First-principles data

tetragonal SnPdCu2 [P4/mmm] | r²SCAN | mean atomic volume 15 Å³/atom
monoclinic CdCuRbO2 [P2/c] | r²SCAN | O quadrupolar coupling magnitude 1.26 MHz | highest zero-field quadrupole resonance frequency of the O nuclei 0.334 MHz
tetragonal Ga3In4ZnSr2 [P-4m2] | r²SCAN | L* (CIELAB colour) 82 | CIELAB a* -1 | CIELAB yellow-blue coordinate b* -1 | CIELAB chroma C* 1
tetragonal CuIrRh2 [P4/mmm] | r²SCAN | D(EF) with spin-orbit interaction 0.76 per eV per atom | spin-orbit-corrected cohesive energy E_coh 5.20 eV atom⁻¹
cubic VRbCs2Cl6 [Fm-3m] | r2SCAN+U+rVV10 | number of electrons in occupied 5p states per Cs atom 6.0 | centroid of the occupied Cs 5p PDOS (E_VBM = 0) -7.12 eV | number of electrons in occupied 4p states per Rb atom 6.0 | centroid of the occupied Rb 4p PDOS (E_VBM = 0) -9.37 eV | number of electrons in occupied 3d states per V atom 3.4 | centroid of the occupied V 3d PDOS (E_VBM = 0) -1.83 eV
tetragonal CuLaAsF [P4/nmm] | r²SCAN | imaginary part of the interband dielectric function at 3 eV 12 | imaginary part of the interband dielectric function at 5 eV 5.8
Mg2Pt3Ga2 [R-3m] | r²SCAN | Ga quadrupolar coupling magnitude 32.4 MHz | highest zero-field quadrupole resonance frequency of the Ga nuclei 16.2 MHz
orthorhombic cadmium diarsenide [Pna21] | r2SCAN+rVV10 shifted to the HSE06 gap | refractive index for 589 nm light polarised parallel to the a-axis 3.91 | refractive index along the b axis at 589 nm 4.17 | refractive index at 589 nm for light polarized along c 4.18
monoclinic VK2I4Br2 [C2/m] | r2SCAN+U+rVV10 | number of electrons in occupied 3p states per K atom 6.0 | centroid of the occupied K 3p PDOS (E_VBM = 0) -13.16 eV | number of electrons in occupied 3d states per V atom 3.5 | centroid of the occupied V 3d PDOS (E_VBM = 0) -2.43 eV | number of electrons in occupied 5p states per I atom 5.4 | centroid of the occupied I 5p PDOS (E_VBM = 0) -1.50 eV
YNiRhSi2 [I-4m2] | r²SCAN | zz component of the Rh electric-field-gradient tensor in its principal axis system -3.59 ×10²¹ V/m² | EFG asymmetry parameter η at the Rh site 0.02 | zz component of the Si electric-field-gradient tensor in its principal axis system -1.37 ×10²¹ V/m² | EFG asymmetry parameter η at the Si site 0.95
tetragonal Pt6CrW [P4/mmm] | r²SCAN | absorption cross section per unit volume of a small sphere in water from 400 to 700 nm 8.8 μm²/μm³ | absorption cross section per unit volume of a small sphere in water from 700 to 1350 nm 3.2 μm²/μm³
orthorhombic NiLuGe3 [Cmmm] | r²SCAN | dNN(Ni–Ge) 2.25 angstrom | dNN(Lu–Ge) 3.03 angstrom
tetragonal Ru2Sc3 [P4/mmm] | r²SCAN | net spin moment 0.1 μB per atom
orthorhombic Co2Mg4Sc5 [Pbam] | r²SCAN | number of electrons in occupied 3d states per Sc atom 2.0 | occupied Sc 3d band center relative to the Fermi level -1.23 eV | number of electrons in occupied 3d states per Co atom 8.0 | occupied Co 3d band center relative to the Fermi level -1.75 eV
rhombohedral Zn3PtMg2 [R-3m] | r²SCAN | imaginary part of the interband dielectric function at 0.5 eV 40 | imaginary part of the interband dielectric function at 0.75 eV 31 | imaginary part of the interband dielectric function at 1 eV 32 | imaginary part of the interband dielectric function at 1.25 eV 30 | imaginary part of the interband dielectric function at 1.5 eV 27 | imaginary part of the interband dielectric function at 2 eV 20
hexagonal AlAuV4C2 [P-6m2] | r²SCAN | dNN(V–C) 2.00 angstrom | dNN(V–Al) 2.74 angstrom | dNN(V–Au) 2.80 angstrom
tetragonal Pd12Mn3V [P4/mmm] | r²SCAN | magnetic moment at the V site -1.54 μB
triclinic C13H14N4O3S [P-1] | r2SCAN+rVV10 | number of electrons in occupied 2p states per N atom 3.9 | centroid of the occupied N 2p PDOS (E_VBM = 0) -4.57 eV | number of electrons in occupied 3p states per S atom 1.7 | centroid of the occupied S 3p PDOS (E_VBM = 0) -7.09 eV
Rb2NaBi [P63/mmc] | r2SCAN+rVV10 shifted to the HSE06 gap | long-wavelength index of refraction 2.83 | electronic dielectric constant 8.01 | refractive index at 589 nm 3.10 | long-wavelength birefringence 0.197 | double refraction for 589 nm light 0.140 | direct-transition absorption onset at α = 1 × 10⁴ cm⁻¹ 0.61 eV
cubic Zn4Rh4Ba3 [I-43m] | r²SCAN | compression modulus 72 GPa
monoclinic Ba3PAt2 [C2/m] | r2SCAN+rVV10 | mean Bader effective charge QB of Ba 1.25 e | mean Bader effective charge QB of P -2.01 e | mean Bader effective charge QB of At -0.88 e
SrCo4Sb12 [Im-3] | r²SCAN | E_form -0.2 eV atom⁻¹
Th3P4-type Nd3S4 | r²SCAN | real permittivity ε′ at 633 nm 4.0 | imaginary part of the dielectric constant at a wavelength of 633 nm 3.6
triclinic FeTi5P6O24 [P1] | r2SCAN+U | G 35.2 GPa | Young's modulus E 96.9 GPa | Poisson's ratio σ 0.38 | crystallographic density Dx 3.25 g/cm³ | hydrostatic bulk modulus 127 GPa | elastic anisotropy index Aᵁ 1.7